Simulation summary

r²SCAN run on TlNi2SbTe2 (P63/mmc), no spin finished: mean atomic volume = 23.4 Å³/atom
r²SCAN run on tetragonal FeLaAsN (P4/nmm) finished: mean atomic volume = 19.6 Å³/atom